Within PET-OMAD-S (machine-learned potential), Ga2Ag2LaSr in P-3m1 (-1.2% uniaxial strain along [11-20]) (remark: doubtful: it relaxed to a cell whose proportions differ from the given one's by over 8%) is found to have an average volume per atom of 24.1 Å3/atom.

Within PET-OMat-S+D3(BJ) (machine-learned potential), NiZrHfS4 in Cm (+2% biaxial strain in the (001) plane) is found to have a strain energy Es of 7.880 meV per atom and a mean biaxial stress (tension positive) of 3.288 GPa.

Within LDA, AuCu3-type Pb3La is found to have a density of states within about 0.4 eV of the Fermi energy of 0.570 states/eV per atom.

Within optB86b-vdW, TiCsFrCl6 in F-43m is found to have an average volume per atom of 29.7 Å3/atom.

Ga2CuAsS2 in I-4m2 (+2% uniaxial strain along [100]) was studied in PET-MAD-S 1.6+D3(BJ) (machine-learned potential), where its strain energy Es equals 2.247 meV per atom and its uniaxial stress (tension positive) equals 1.876 GPa.

Within LDA, Al3RuZr2 in R-3m is found to have an average volume per atom of 16.4 Å3/atom.

Within r²SCAN+rVV10, TiMoN2 in I41/amd is found to have a density of states within about 0.2 eV of the Fermi energy of 0.587 states/eV per atom.

Within revM06, YLi2RbCl6 in R-3 (at 6 GPa) is found to have a computed minimum direct band gap of 8.791 eV.

InPd3 in Pmm2 was studied in GGA-PBEsol, where its bulk modulus B equals 167 GPa.

InTa3 in Cmmm was studied in LDA, where its computed band-gap energy equals 0.00 eV.

YNi2GeAs in I4mm (on the lattice of YNi2GeP) was studied in r²SCAN (remark: without LO-TO splitting), where its highest optical phonon frequency at Γ equals 294 1/cm.

Within PET-OMAD-S (machine-learned potential), CuInSTe in I212121 is found to have a bulk modulus B of 58 GPa.